Simulation summary

Formula; Case; Functional; Remark; min. d(Cl–Hf), adsorbate Cl to surface Hf [Å]; min. d(Al–O), adsorbate Al to surface O [Å]; O-H(surf)···Cl hydrogen bond length (shortest, H···Cl) [Å]; Largest change in Al-Cl bond length on adsorption [Å]
AlCl3 adsorbate on hydroxylated monoclinic HfO2(-111) with surface densities of 2.3 nm⁻² terminal OH, 2.3 nm⁻² bridging OH and 2.3 nm⁻² H2O; molecular adsorption, coverage 0.76 nm⁻²; r2SCAN+rVV10; a bond of the surface opens; 2.68; 1.79; 2.05; 0.243